Relaxed structures from a DFT study of an extra B atom in amorphous WN

They can include metastable forms, forms that only their symmetry keeps from distorting, and reference structures, such as a clean host or a free molecule. Many lattices were held, and may come from another functional. Learned potentials proposed many of the starting structures, and made any amorphous part.

A cell of the glass with one added B atom (1 B, 56 N and 56 W atoms), relaxed in r2SCAN:
113
Lattice="10.7631 -0.1921 -0.2054 -0.1986 11.3074 0.1342 -0.212 0.1463 10.7137" pbc="T T T"
N 4.484 7.972 0.014
W 7.737 11.092 -0.003
W 0.313 10.492 0.24
W 6.213 6.985 0.412
W 8.774 7.977 0.544
N 9.772 0.23 0.627
W 2.695 11.259 0.552
N 6.905 9.167 0.681
W 5.045 4.24 0.771
N 2.534 6.136 0.77
N 7.686 1.691 0.901
W 2.971 2.593 0.92
W 0.402 1.798 1.309
N 8.756 4.329 1.348
W 0.749 6.964 1.311
W 5.961 0.751 1.587
N -0.183 8.913 1.613
N 1.605 3.801 1.687
N 6.456 5.295 1.657
W 3.562 7.665 1.737
N 3.434 9.726 1.809
N 3.956 1.051 1.873
W 7.181 3.333 2.08
W 10.609 4.386 2.1
N 1.149 11.205 2.143
W 8.166 6.156 2.243
W 8.612 0.768 2.521
W 7.08 9.83 2.545
W 2.949 5.058 2.616
N 10.228 6.304 2.686
N 10.303 2.372 2.81
W 1.587 9.202 2.776
W 5.448 6.278 3.142
W 4.511 2.549 3.278
W 2.455 0.792 3.421
W 9.677 8.28 3.367
N 8.945 10.201 3.388
N 4.592 8 3.527
W 4.444 10.024 3.59
N 7.677 2.212 3.734
N 4.632 4.521 3.701
W 1.53 3.105 3.767
N 0.865 7.935 4.322
B 7.791 6.549 4.352
W 6.402 0.692 4.455
N 4.339 0.795 4.488
W 9.401 3.238 4.46
W 0.581 5.834 4.481
N 6.249 9.948 4.493
W 6.508 3.825 4.648
N 2.787 9.505 4.558
W 2.895 7.401 4.687
N 1.248 0.069 4.882
N 6.577 6.004 4.903
N 8.765 7.34 5.095
W 8.01 9.223 5.11
W 9.786 11.079 5.066
W 3.278 4.623 5.24
N 10.166 1.718 5.542
N 10.128 4.749 5.661
W 1.067 9.448 5.655
N 1.729 3.465 5.857
N 7.934 3.403 5.987
N 7.78 0.389 6.147
W 4.52 2.188 6.105
N 5.084 4.217 6.111
N 2.073 6.055 6.06
W 1.47 1.559 6.21
N 4.417 7.614 6.207
W 5.611 6.082 6.685
W 9.6 6.446 6.735
N -0.004 8.319 7.035
N 7.759 8.962 7.019
N 3.061 1.014 7.124
W 6.935 1.981 7.095
N 2.307 9.715 7.141
W 0.943 4.886 7.189
W 9.503 0.973 7.306
N 7.614 6.023 7.462
W 3.804 8.691 7.581
W 8.699 3.937 7.71
N 5.019 10.25 7.794
W 9.736 9.596 7.885
N 10.182 2.793 7.972
W 7.037 10.552 8.045
N 5.288 2.568 8.157
N 4.436 5.393 8.302
W 4.518 0.665 8.481
N 10.38 5.245 8.527
N 1.927 3.834 8.612
N 2.451 7.526 8.571
W 7.291 7.843 8.596
W 1.535 10.925 8.577
N 7.957 0.988 8.727
W 0.439 7.363 8.803
N -0.152 0.245 9.006
W 6.327 5.376 9.091
W 3.913 3.683 9.244
W 0.856 2.207 9.337
N 8.303 9.573 9.403
N 7.799 3.903 9.487
N 0.51 9.314 9.455
N 3.228 10.447 9.632
W 3.561 6.528 9.688
N 2.993 1.798 9.806
W 5.167 9.707 9.865
W 6.404 2.556 10.012
N 7.781 6.571 10.116
N 5.673 0.492 10.264
W 1.299 4.85 10.262
N 10.091 7.126 10.293
W 9.334 5.142 10.372
N 10.448 3.235 10.479

A cell of the glass after its guest was taken out (56 N and 56 W atoms), relaxed in r2SCAN:
112
Lattice="10.7631 -0.1921 -0.2054 -0.1986 11.3074 0.1342 -0.212 0.1463 10.7137" pbc="T T T"
N 4.588 7.978 0.059
W 7.75 11.139 0.06
W 0.329 10.518 0.208
W 2.906 0.009 0.396
W 8.788 8.145 0.385
N 9.794 0.254 0.627
W 6.372 7.1 0.625
N 6.861 9.248 0.635
N 2.532 6.159 0.766
N 7.689 1.699 0.877
W 5.165 4.443 0.94
W 3.044 2.7 0.966
N 8.81 4.167 1.116
W 0.735 6.964 1.248
W 0.445 1.821 1.31
W 5.981 0.778 1.603
N -0.179 8.944 1.559
N 1.549 3.803 1.669
W 3.574 7.688 1.723
N 3.431 9.755 1.79
N 3.957 1.076 1.868
N 6.777 5.491 1.916
W 7.258 3.372 2.041
W 10.506 4.456 2.045
N 1.181 11.225 2.107
N 10.007 6.359 2.544
W 7.039 9.781 2.529
W 8.626 0.789 2.567
W 2.909 5.08 2.64
W 1.587 9.217 2.721
N 10.238 2.439 2.764
W 5.341 6.284 3.191
W 4.494 2.535 3.305
W 9.681 8.337 3.32
W 2.438 0.805 3.425
N 8.864 10.191 3.366
W 8.069 5.842 3.493
N 4.519 8.013 3.565
W 4.424 10.031 3.573
N 7.646 2.226 3.733
W 1.47 3.132 3.736
N 4.607 4.494 3.713
N 0.843 7.932 4.233
W 9.301 3.387 4.38
W 0.404 5.883 4.445
W 6.396 0.667 4.455
N 4.33 0.762 4.495
N 2.74 9.503 4.52
N 6.24 9.917 4.487
W 2.833 7.398 4.638
W 6.479 3.818 4.697
N 6.607 5.96 4.848
N 1.23 0.075 4.874
N 8.893 7.246 4.9
W 9.735 11.05 5.022
W 7.996 9.12 5.069
W 3.247 4.627 5.228
N 10.108 1.7 5.483
W 1.017 9.43 5.587
N 10.204 4.67 5.728
N 1.736 3.448 5.821
N 7.897 3.419 6.022
N 2.013 6.059 5.987
W 4.517 2.165 6.132
N 7.747 0.369 6.166
W 1.408 1.563 6.177
N 5.026 4.193 6.153
N 4.372 7.548 6.222
W 5.663 6.027 6.636
W 9.571 6.415 6.659
N -0.014 8.303 6.997
N 7.771 8.925 7.01
N 3.017 1.03 7.121
W 6.933 1.955 7.08
N 2.293 9.706 7.09
W 1.004 4.872 7.191
W 9.501 0.959 7.264
N 7.644 6.041 7.451
W 3.75 8.675 7.546
W 8.803 3.891 7.691
N 5.023 10.211 7.787
N 10.294 2.737 7.913
W 9.749 9.585 7.855
W 7.041 10.518 8.07
N 5.254 2.533 8.159
N 4.492 5.463 8.364
W 4.51 0.649 8.475
N 10.448 5.181 8.512
W 1.522 10.91 8.549
N 2.005 3.829 8.596
N 2.446 7.461 8.568
W 7.364 7.807 8.627
N 7.953 0.962 8.729
W 0.4 7.351 8.781
N -0.155 0.252 8.979
W 6.377 5.407 9.104
W 0.974 2.162 9.319
W 3.998 3.777 9.402
N 7.764 3.865 9.405
N 0.509 9.306 9.435
N 8.356 9.496 9.421
N 3.208 10.456 9.63
W 3.628 6.588 9.725
N 3.069 1.851 9.855
W 5.168 9.739 9.852
W 6.345 2.57 10.001
W 1.317 4.856 10.229
W 9.294 5.073 10.247
N 5.65 0.504 10.275
N 7.778 6.538 10.297
N 10.055 7.086 10.282
N -0.226 3.312 10.577

A cell of the glass with one added B atom (1 B, 56 N and 56 W atoms), relaxed in r2SCAN:
113
Lattice="10.7631 -0.1921 -0.2054 -0.1986 11.3074 0.1342 -0.212 0.1463 10.7137" pbc="T T T"
N 4.551 7.941 0.017
W 7.744 11.103 0.077
W 0.35 10.468 0.228
W 2.924 -0.039 0.403
W 8.746 8.105 0.449
W 6.322 7.083 0.617
N 9.811 0.186 0.664
N 2.521 6.119 0.748
N 6.854 9.227 0.676
N 7.771 1.717 0.827
W 5.181 4.343 0.88
W 3.115 2.615 1.005
N 8.914 4.176 1.086
W 0.711 6.945 1.221
W 0.459 1.753 1.316
N 10.574 8.728 1.377
N 1.641 3.784 1.613
W 6.089 0.852 1.704
W 3.509 7.659 1.676
N 3.467 9.72 1.744
N 6.652 5.468 1.837
N 4.025 0.963 1.965
W 7.333 3.412 1.991
N 1.22 11.193 2.099
W -0.123 4.627 2.171
W 8.682 0.713 2.531
N 10.034 6.311 2.536
W 2.938 5.048 2.614
W 6.987 9.741 2.587
N 10.287 2.338 2.725
W 1.603 9.19 2.699
W 5.264 6.319 3.139
W 7.866 6.545 3.304
W 9.747 8.319 3.331
W 4.599 2.49 3.384
N 8.839 10.124 3.424
W 2.468 0.789 3.458
N 4.431 8.03 3.521
W 4.388 10.066 3.513
B 7.067 1.995 3.553
W 1.493 3.106 3.724
N 4.625 4.474 3.694
N 8.145 4.522 3.654
N 0.85 7.897 4.25
W 9.379 3.12 4.265
W 0.45 5.816 4.403
N 2.724 9.476 4.497
N 6.143 9.779 4.545
N 4.277 0.759 4.59
W 2.806 7.37 4.639
W 6.311 0.498 4.729
W 6.473 3.89 4.698
N 1.14 0.05 4.813
N 6.471 6.193 4.802
N 8.971 7.178 4.936
W 7.926 8.97 5.033
W 9.688 11.007 5.058
W 3.24 4.598 5.21
N 10.113 1.649 5.562
N 10.147 4.633 5.631
W 1.007 9.421 5.594
N 1.727 3.411 5.807
N 1.998 6.022 6.002
N 7.806 3.367 6.064
N 7.748 0.351 6.24
W 1.425 1.53 6.15
W 4.466 2.216 6.196
N 5.034 4.23 6.165
N 4.306 7.583 6.216
W 5.624 6.087 6.619
W 9.544 6.372 6.673
N -0.015 8.265 7.004
N 7.781 8.94 7.017
N 2.289 9.703 7.068
N 2.995 1.04 7.173
W 6.933 1.942 7.162
W 0.955 4.82 7.15
W 9.502 0.916 7.321
N 7.604 6.047 7.428
W 8.857 3.879 7.647
W 3.754 8.704 7.564
N 5.031 10.219 7.805
N 10.312 2.694 7.927
W 9.743 9.537 7.878
W 7.04 10.495 8.12
N 5.252 2.574 8.174
N 4.457 5.444 8.342
W 4.513 0.657 8.544
W 1.512 10.872 8.548
N 1.996 3.798 8.59
N 2.432 7.477 8.552
W 7.325 7.795 8.616
N 7.965 0.93 8.783
N -0.257 5.332 8.771
W 0.407 7.321 8.773
N -0.155 0.198 9.009
W 6.336 5.404 9.072
W 1.016 2.108 9.284
N 7.732 3.863 9.32
W 3.958 3.74 9.359
N 0.518 9.262 9.442
N 8.35 9.446 9.445
N 3.204 10.417 9.614
W 3.565 6.548 9.695
N 3.108 1.813 9.873
W 5.16 9.73 9.871
W 6.374 2.554 9.99
W 9.227 5.109 10.174
W 1.328 4.786 10.267
N 7.736 6.523 10.277
N 10.017 7.089 10.256
N 5.652 0.507 10.359
N -0.164 3.178 10.566

A cell of the glass after its guest was taken out (56 N and 56 W atoms), relaxed in r2SCAN:
112
Lattice="10.7631 -0.1921 -0.2054 -0.1986 11.3074 0.1342 -0.212 0.1463 10.7137" pbc="T T T"
N 4.583 7.952 0.056
W 7.732 11.078 0.07
W 0.351 10.459 0.229
W 2.936 -0.031 0.41
W 8.751 8.054 0.436
W 6.347 7.046 0.635
N 9.814 0.175 0.654
N 2.51 6.152 0.722
N 6.852 9.203 0.659
N 7.735 1.68 0.876
W 5.242 4.278 0.866
W 3.082 2.639 0.972
N 8.813 4.138 1.171
W 0.715 6.946 1.24
W 0.47 1.76 1.265
N 10.576 8.725 1.375
N 1.619 3.803 1.611
W 6.055 0.802 1.693
W 3.517 7.692 1.69
N 3.477 9.751 1.784
N 4.009 1.036 1.919
N 6.644 5.41 1.873
W 10.609 4.428 1.985
N 1.231 11.21 2.091
W 7.314 3.26 2.184
W 8.754 0.737 2.506
W 2.946 5.06 2.563
N 10.036 6.297 2.559
W 7 9.72 2.554
N 10.322 2.325 2.685
W 1.603 9.205 2.682
W 5.262 6.334 3.144
W 4.567 2.547 3.33
W 7.865 6.483 3.328
W 9.721 8.301 3.315
N 8.822 10.124 3.394
W 2.478 0.786 3.472
N 4.458 8.055 3.554
W 4.431 10.086 3.579
W 1.52 3.106 3.713
N 8.165 4.435 3.701
N 4.608 4.513 3.688
W 9.447 3.037 4.268
N 0.838 7.931 4.253
W 0.463 5.838 4.418
W 6.41 0.606 4.457
N 4.362 0.835 4.543
N 2.7 9.555 4.484
N 6.2 9.893 4.535
N 1.045 0.066 4.748
W 2.8 7.418 4.651
W 6.46 3.936 4.765
N 6.466 6.143 4.816
N 8.942 7.182 4.942
W 7.951 8.991 5.04
W 9.622 11.075 5.023
W 3.212 4.633 5.17
N 10.139 1.672 5.618
N 10.161 4.641 5.648
W 0.99 9.457 5.598
N 1.743 3.415 5.828
N 1.995 6.066 6.008
W 1.466 1.508 6.117
W 4.497 2.236 6.149
N 7.76 3.401 6.078
N 7.769 0.349 6.177
N 4.957 4.252 6.179
N 4.313 7.579 6.244
W 5.631 6.088 6.664
W 9.558 6.384 6.671
N -0.02 8.275 6.999
N 7.8 8.916 7.019
N 3.032 1.024 7.128
W 6.891 1.877 7.108
W 0.975 4.856 7.143
N 2.267 9.685 7.085
W 9.491 0.921 7.347
N 7.631 6.021 7.442
W 8.808 3.865 7.648
W 3.734 8.689 7.591
N 5.034 10.203 7.806
N 10.269 2.696 7.948
W 9.749 9.539 7.879
W 7.045 10.467 8.094
N 5.247 2.583 8.177
N 4.492 5.437 8.368
W 4.523 0.662 8.503
N 10.403 5.15 8.491
W 1.51 10.885 8.546
N 1.982 3.825 8.582
N 2.432 7.447 8.622
W 7.333 7.771 8.621
N 7.951 0.905 8.755
W 0.386 7.314 8.785
N -0.153 0.202 9.01
W 6.374 5.358 9.098
W 0.987 2.136 9.278
W 3.948 3.736 9.345
N 7.77 3.808 9.356
N 0.512 9.261 9.447
N 8.354 9.44 9.452
N 3.207 10.421 9.611
W 3.632 6.555 9.731
N 3.089 1.81 9.843
W 5.166 9.719 9.869
W 6.373 2.533 10.02
W 1.271 4.827 10.228
N 5.656 0.471 10.327
W 9.272 5.007 10.285
N 7.756 6.479 10.274
N 10.018 7.053 10.277
N -0.216 3.259 10.571

A cell of the glass with one added B atom (1 B, 56 N and 56 W atoms), relaxed in r2SCAN:
113
Lattice="10.777 0.154 -0.0332 0.161 11.4438 -0.1716 -0.0337 -0.1687 10.7485" pbc="T T T"
W 2.023 7.961 -0.123
N 3.783 0.223 0.051
W 5.687 0.569 0.127
W 6.254 4.548 0.182
N 3.119 2.979 0.376
N 8.024 1.075 0.466
N 0.787 1.185 0.55
N 5.816 2.531 0.56
W 0.598 5.955 0.604
N 9.839 7.598 0.606
W 2.321 11.169 0.567
W 4.656 7.081 0.704
W 7.933 10.58 0.996
N 9.418 3.024 1.117
W 8.145 6.72 1.372
W 9.774 0.918 1.5
N 1.033 4.178 1.531
N 2.145 9.245 1.491
N 10.013 10.345 1.571
N 7.412 8.605 1.697
N 5.894 10.834 1.659
W 4.377 3.482 1.84
N 6.184 5.945 1.761
W 7.427 2.409 1.872
N 3.663 5.508 1.941
W 1.87 2.34 2.01
W 0.274 8.405 2.088
N 9.403 5.427 2.187
W 5.495 8.936 2.397
N 2.424 0.331 2.537
W 2.823 7.504 2.461
N 0.958 6.573 2.624
W 10.407 3.771 2.861
N 0.139 1.607 3.124
W 7.52 5.066 3.116
N 5.476 2.32 3.159
W 2.064 4.838 3.244
W 4.929 5.983 3.446
W 2.28 10.088 3.416
W 6.559 0.408 3.476
N 8.304 3.25 3.586
W 9.361 10.415 3.566
N 4.386 10.059 3.744
W 7.962 8.049 3.791
N 0.487 9.378 3.927
W 10.278 6.135 3.991
N 5.933 7.733 4.092
N 7.496 10.029 4.168
W 9.168 1.494 4.256
W 4.058 3.506 4.537
N 5.866 4.612 4.629
N 8.282 6.087 4.558
W 3.98 8.237 4.658
W 1.452 2.006 4.759
W 6.708 2.679 4.892
N 1.24 5.701 4.99
N 2.082 11.345 5.01
W 4.011 0.029 5.341
N 5.823 0.96 5.375
N 3.321 1.948 5.502
W 10.278 8.564 5.461
N 10.441 1.744 5.839
N 8.317 8.071 5.848
W 7.595 11.326 5.781
W 0.239 4.099 5.883
N 4.58 6.671 6.017
N 2.442 7.912 6.02
W 2.712 5.86 6.269
W 10.206 11.166 6.266
W 6.251 7.846 6.372
W 2.275 9.831 6.387
W 8.985 6.092 6.452
N 9.28 4.146 6.709
W 5.3 4.636 6.654
N 6.768 3.136 6.807
N 6.691 9.823 6.824
N 6.867 5.961 6.92
W 8.764 2.212 6.964
W 2.532 2.844 7.213
W 4.962 10.629 7.339
B 10.219 7.462 7.445
N 1.571 4.511 7.458
N 1.044 10.922 7.52
W 8.647 9.185 7.587
N 7.403 0.981 7.799
W 3.925 7.752 7.77
N 3.468 9.733 8
N 4.33 3.16 8.073
N 4.176 5.663 8.185
W 0.474 9.035 8.239
N 1.701 1.703 8.509
W 6.194 2.465 8.515
W 0.889 6.048 8.533
N 7.314 7.923 8.482
N 1.999 7.7 8.651
N 5.067 0.729 8.8
W 6.062 6.287 8.77
N 9.725 2.028 8.94
W 9.039 7.096 9.314
W 8.444 0.174 9.358
W 0.357 0.347 9.353
W 3.435 1.75 9.483
N 7.498 3.506 9.587
N 4.904 7.811 9.642
N 10.194 5.197 9.718
W 3.853 4.305 9.76
N 6.944 10.399 9.877
N 1.084 9.934 10.049
W 9.282 3.474 10.077
N 2.237 5.629 10.211
N 7.364 6.182 10.286
W 6.762 8.409 10.413
W 9.961 9.325 10.392

A cell of the glass after its guest was taken out (56 N and 56 W atoms), relaxed in r2SCAN:
112
Lattice="10.777 0.154 -0.0332 0.161 11.4438 -0.1716 -0.0337 -0.1687 10.7485" pbc="T T T"
N 3.786 0.208 0.044
W 5.695 0.56 0.126
W 6.251 4.55 0.224
N 3.111 2.961 0.372
N 8.023 1.05 0.518
N 0.765 1.148 0.521
W 2.3 11.123 0.486
N 5.823 2.528 0.566
W 0.59 5.963 0.595
N 9.827 7.582 0.6
W 4.665 7.086 0.725
W 7.955 10.534 0.973
N 9.412 3.031 1.131
W 8.142 6.718 1.407
N 2.141 9.219 1.411
W 9.775 0.916 1.532
N 1.025 4.179 1.519
N 10.035 10.339 1.531
N 7.425 8.593 1.741
N 5.934 10.843 1.667
W 4.369 3.463 1.833
N 6.207 5.925 1.813
W 7.427 2.43 1.897
N 3.669 5.5 1.935
W 1.848 2.325 1.995
W 0.284 8.402 2.039
N 9.422 5.459 2.256
W 2.828 7.513 2.43
W 5.503 8.942 2.411
N 2.387 0.306 2.465
N 0.974 6.571 2.617
W 10.421 3.781 2.873
N 0.144 1.616 3.131
N 5.491 2.328 3.163
W 2.081 4.816 3.223
W 7.563 5.121 3.233
W 2.292 10.089 3.359
W 6.577 0.412 3.477
W 4.922 5.991 3.453
N 8.309 3.275 3.6
W 9.383 10.423 3.553
N 4.406 10.076 3.737
W 8.006 8.039 3.892
N 0.508 9.39 3.875
W 10.326 6.144 4.044
N 5.943 7.75 4.096
N 7.53 10.027 4.195
W 9.181 1.506 4.269
W 4.079 3.51 4.523
N 5.886 4.636 4.644
W 3.982 8.238 4.648
N 8.357 6.092 4.687
W 1.488 2.013 4.751
W 6.72 2.687 4.896
N 1.286 5.641 4.966
N 2.108 11.351 4.963
W 4.02 0.024 5.331
N 5.841 0.953 5.367
N 3.355 1.95 5.486
W 10.364 8.639 5.464
N 10.465 1.869 5.844
W 7.622 11.327 5.793
W 0.185 4.102 5.948
N 4.581 6.7 6.031
N 2.398 7.904 5.963
N 8.437 8.085 5.964
W 2.731 5.83 6.238
W 10.203 11.226 6.231
W 6.27 7.846 6.409
W 2.267 9.833 6.35
W 5.325 4.66 6.667
W 9.122 6.229 6.658
N 6.757 3.145 6.813
N 9.237 4.214 6.776
N 6.677 9.825 6.802
W 8.758 2.282 6.968
N 6.893 5.978 6.963
W 2.524 2.839 7.189
W 4.941 10.608 7.329
N 1.588 4.507 7.438
N 1.045 10.914 7.475
W 8.584 9.194 7.684
N 7.43 1.005 7.807
W 3.884 7.758 7.77
N 3.425 9.723 7.989
N 4.318 3.158 8.075
W 0.34 9.005 8.104
N 4.155 5.662 8.187
N 1.717 1.686 8.501
W 6.188 2.463 8.527
W 0.804 6.036 8.463
N 1.868 7.665 8.53
N 7.251 7.909 8.498
N 5.069 0.715 8.785
W 6.016 6.285 8.797
N 9.741 2.022 8.943
W 0.354 0.309 9.316
W 8.989 7.009 9.273
W 8.433 0.204 9.384
W 3.439 1.743 9.476
N 7.483 3.525 9.597
N 10.168 5.171 9.747
N 4.847 7.824 9.658
W 3.831 4.305 9.76
N 6.941 10.398 9.873
N 1.038 9.865 9.964
W 9.267 3.457 10.084
N 2.157 5.574 10.124
N 7.337 6.195 10.322
W 9.932 9.251 10.335
W 6.728 8.41 10.434
W 2.008 7.747 10.525

A cell of the glass with one added B atom (1 B, 56 N and 56 W atoms), relaxed in r2SCAN:
113
Lattice="10.777 0.154 -0.0332 0.161 11.4438 -0.1716 -0.0337 -0.1687 10.7485" pbc="T T T"
N 3.825 0.196 0.016
W 5.819 0.63 0.038
W 6.169 4.566 0.205
N 3.112 2.951 0.361
N 7.945 0.847 0.543
W 0.58 5.947 0.547
N 0.766 1.058 0.551
N 5.791 2.593 0.603
N 9.765 7.614 0.557
W 2.38 11.036 0.602
W 4.618 6.955 0.739
W 7.776 10.308 0.886
N 9.345 2.955 1.078
W 8.018 6.898 1.363
N 9.827 10.275 1.393
W 9.743 0.879 1.533
N 0.981 4.193 1.499
N 2.078 9.199 1.519
N 5.934 11.04 1.678
N 6.107 5.942 1.836
W 7.406 2.452 1.901
W 4.295 3.492 1.88
W 1.832 2.353 1.952
N 3.622 5.493 2.038
W 0.216 8.397 1.96
N 7.463 8.638 2.081
N 9.284 5.513 2.153
W 5.465 9.127 2.182
W 2.747 7.455 2.408
N 2.477 0.425 2.506
N 0.869 6.586 2.595
W 10.326 3.799 2.819
N 0.12 1.656 3.097
N 5.477 2.372 3.158
W 7.527 5.189 3.164
W 1.991 4.81 3.254
W 2.328 10.183 3.341
W 6.622 0.448 3.502
W 9.362 10.495 3.473
N 8.285 3.316 3.557
W 4.862 6.097 3.599
N 4.381 10.084 3.641
N 0.51 9.482 3.719
W 10.231 6.115 3.992
W 8.039 8.076 4.012
N 7.546 10.081 4.206
W 9.203 1.551 4.309
N 5.977 7.794 4.291
W 4.034 3.544 4.615
N 5.851 4.614 4.641
W 3.969 8.353 4.608
N 8.249 6.093 4.709
W 1.462 1.993 4.76
W 6.73 2.705 4.874
N 1.191 5.665 4.977
N 2.118 11.361 4.967
W 10.492 8.669 5.248
W 4.124 0.033 5.29
N 5.891 0.98 5.396
N 3.34 1.919 5.49
W 7.683 11.316 5.808
N 10.508 1.824 5.882
W 0.171 4.072 5.907
N 4.599 6.516 5.888
N 2.522 7.939 5.954
W 2.704 5.801 6.187
W 10.246 11.132 6.19
W 6.327 7.788 6.275
W 2.363 9.902 6.368
W 9.046 6.256 6.541
W 5.348 4.63 6.693
N 6.818 3.171 6.807
N 9.249 4.237 6.782
N 6.849 9.693 6.794
W 8.76 2.289 6.926
N 6.92 6.011 7.001
N 10.468 7.619 7.03
W 2.552 2.871 7.202
W 5.085 10.544 7.265
N 1.556 4.533 7.423
W 8.7 8.94 7.421
N 1.081 10.95 7.453
W 3.919 7.68 7.621
N 7.482 0.961 7.792
N 4.399 3.135 8.031
N 3.571 9.702 7.988
N 4.19 5.662 8.132
W 0.519 9.035 8.086
N 1.769 1.67 8.52
W 6.253 2.41 8.498
W 0.753 6.094 8.47
N 1.996 7.682 8.533
N 5.108 0.702 8.732
N 7.406 7.949 8.778
N 9.77 1.96 8.905
W 6.089 6.343 8.855
W 0.345 0.246 9.338
W 8.534 0.205 9.408
W 3.489 1.776 9.443
W 9.034 6.879 9.392
B 7.64 9.197 9.486
N 7.445 3.504 9.639
W 3.857 4.334 9.709
N 4.812 7.673 9.659
N 10.199 5.064 9.761
N 6.521 10.069 9.887
W 9.242 3.377 10.024
N 1.097 9.847 9.968
N 2.175 5.627 10.141
W 9.892 9.287 10.164
N 7.381 6.023 10.368
W 1.967 7.863 10.545
W 4.681 9.403 10.562

A cell of the glass after its guest was taken out (56 N and 56 W atoms), relaxed in r2SCAN:
112
Lattice="10.777 0.154 -0.0332 0.161 11.4438 -0.1716 -0.0337 -0.1687 10.7485" pbc="T T T"
N 3.84 0.208 -0.007
W 5.815 0.692 0.087
W 6.232 4.629 0.149
N 3.131 2.947 0.378
N 9.851 7.585 0.536
N 7.95 0.792 0.586
N 0.755 1.04 0.577
N 5.865 2.676 0.58
W 0.604 5.928 0.561
W 2.401 11.033 0.585
W 4.583 7.013 0.658
W 7.696 10.255 0.852
N 9.352 2.942 1.067
W 8.08 7.044 1.292
W 9.746 0.857 1.548
N 0.99 4.164 1.48
N 2.113 9.195 1.537
N 9.765 10.261 1.474
N 6.19 6.012 1.719
N 5.888 11.084 1.675
W 4.354 3.514 1.832
W 7.423 2.469 1.909
N 3.638 5.517 1.949
W 1.831 2.348 1.991
N 9.259 5.553 2.109
W 0.24 8.403 2.054
N 7.351 8.651 2.132
W 5.387 9.132 2.108
N 2.449 0.342 2.502
W 2.787 7.45 2.457
N 0.877 6.58 2.581
W 10.318 3.789 2.797
N 0.119 1.639 3.105
N 5.471 2.377 3.146
W 7.531 5.2 3.092
W 2.011 4.819 3.224
W 4.968 6.05 3.447
W 2.314 10.116 3.404
W 6.632 0.453 3.484
W 9.368 10.464 3.535
N 8.288 3.339 3.572
N 4.401 10.031 3.687
N 0.495 9.462 3.842
W 10.238 6.107 3.98
W 8.006 8.083 4.032
N 7.53 10.099 4.225
W 9.195 1.558 4.314
N 6.026 7.713 4.419
W 4.017 3.529 4.52
N 5.807 4.631 4.623
W 3.988 8.237 4.63
N 8.243 6.085 4.657
W 1.48 1.984 4.759
W 6.709 2.715 4.86
N 1.2 5.665 4.956
N 2.133 11.339 5.015
W 4.089 0.009 5.313
W 10.4 8.614 5.343
N 5.869 0.966 5.35
N 3.358 1.921 5.481
W 7.68 11.344 5.822
N 10.499 1.803 5.895
W 0.19 4.064 5.898
N 4.536 6.603 5.994
N 2.475 7.92 6.003
W 2.662 5.826 6.224
W 10.253 11.154 6.227
W 6.278 7.78 6.406
W 2.359 9.861 6.429
W 9.044 6.142 6.475
W 5.29 4.63 6.647
N 6.769 3.161 6.784
N 9.258 4.194 6.758
N 6.785 9.748 6.807
W 8.729 2.263 6.912
N 6.884 5.893 6.905
W 2.523 2.828 7.194
N 10.232 7.576 7.242
W 5.064 10.603 7.308
N 1.56 4.509 7.432
W 8.651 9.144 7.45
N 1.083 10.911 7.522
W 3.911 7.675 7.7
N 7.425 0.982 7.798
N 4.348 3.155 8.033
N 3.582 9.711 8.055
N 4.205 5.661 8.174
W 0.465 9.022 8.162
N 7.51 7.774 8.322
N 1.731 1.67 8.527
W 6.221 2.462 8.491
W 0.833 6.075 8.535
N 1.986 7.702 8.594
N 5.085 0.769 8.741
W 6.175 6.304 8.786
N 9.705 1.9 8.933
W 9.125 6.958 9.219
W 8.372 0.128 9.401
W 0.31 0.247 9.363
W 3.461 1.765 9.458
N 7.491 3.527 9.6
N 4.98 7.708 9.589
W 3.878 4.323 9.724
N 10.221 5.086 9.756
N 6.67 10.297 9.81
W 9.275 3.381 10.015
N 1.052 9.855 10.04
N 2.222 5.61 10.146
N 7.5 6.112 10.276
W 9.915 9.263 10.275
W 4.836 9.459 10.435
W 2.002 7.842 10.595
